compound	space group	method	result
C12H9N3O2S	P-1	r2SCAN+rVV10	mean electron mass 4.30 m_e
C11H10BrF3N2O3S	P-1	r2SCAN+rVV10	electron density of states mass 6.3 m_e; effective density of conduction states at 300 K 4e+20 per cm³; distance to the next conduction band 0.04 eV; hole density of states mass 25 m_e; effective density of valence states at 300 K 3.1e+21 per cm³; distance to the next valence band 0.01 eV
Ca3Ga3Mg	Cmcm	DFT (r2SCAN)	reflectance (450 nm) 53 %; reflectance (550 nm) 66 %; reflectance (633 nm) 67 %; reflectance (650 nm) 66 %
Ba2Mg7	R-3m	DFT (r2SCAN)	states at the Fermi level per eV per atom of its element (Ba 5d) 1.30
AsBa2BiZn	P2_1/m	hybrid DFT (HSE06)	theoretical band gap 0.73 eV
KYVBr6	P-31c	r2SCAN+U+rVV10	mean Bader basin volume (K) 21.9 Å³; mean Bader basin volume (Y) 14.7 Å³; mean Bader basin volume (V) 12.4 Å³; mean Bader basin volume (Br) 40.5 Å³
Al4LaRuSi2	P4/mmm	DFT (r2SCAN)	nearest neighbours (Si–Si) 2.33 Å; nearest neighbours (Ru–Al) 2.50 Å; nearest neighbours (La–Si) 3.20 Å
pyrite-type palladium diantimonide	-	DFT (r2SCAN)	unscreened plasma energy of free electrons 2.92 eV; lowest plasmon 16.43 eV; plasmonic quality −ε1/ε2 at 633 nm 0.00; sunlight absorbed by an opaque piece 38 %; daylight through a 10 nm film 13 %; mean interband ε2 from 800 to 2500 nm 39
BaCaMgAsP	Cmc21	hybrid DFT (HSE06)	theoretical least direct gap 1.50 eV; theoretical band gap with spin-orbit coupling 1.29 eV
F6FeLiRa	P312	r2SCAN+U	energy above hull 26 meV/atom; density 4.83 g/cm³; formation energy with spin-orbit coupling -3.273 eV/atom
Cr3GaNb2	R-3m	DFT (r2SCAN)	interband ε2 (3 eV) 22; interband ε2 (5 eV) 10
AgCuSiTe4Zn	I-4	r2SCAN+rVV10	bulk over shear modulus 2.57; longitudinal sound speed 3.79 km/s; transverse sound speed 1.92 km/s; mean sound speed 2.15 km/s; Debye temperature 211 K; minimum lattice thermal conductivity 0.46 W/(m K)
In2Rh3Zn2	C2/m	DFT (r2SCAN)	unscreened plasma energy of free electrons 5.10 eV; least unscreened plasma energy over polarisations 3.95 eV; lowest plasmon 13.46 eV; plasmonic quality −ε1/ε2 at 633 nm 0.29; sunlight absorbed by an opaque piece 42 %; daylight through a 10 nm film 31 %
Ac2MnNiO6	C2/m	r2SCAN+U	electron density of states mass 0.85 m_e; effective density of conduction states at 300 K 2e+19 per cm³; distance to the next conduction band of its spin 1.63 eV; distance to the conduction bottom of the other spin 1.32 eV; hole mass 0.74 m_e; hole density of states mass 3.6 m_e
Cr2O8RbSc	C2/m	r2SCAN + SOC	r2SCAN gap with the coupling 2.71 eV
Ag3Zn4Ga2	P3m1	DFT (r2SCAN)	width of hyperbolic range 0.00 eV; mean interband ε2 from 800 to 2500 nm 70